DFT results

Within PBE+D3(BJ), As substituting for S in In3GaSe3S (P3m1) (1 in 4) (remark: doubtful: the moment doesn't fit the electron count, so bands are partly filled on this k-mesh) is found to have a calculated gap between filled and empty levels of 0.000 eV.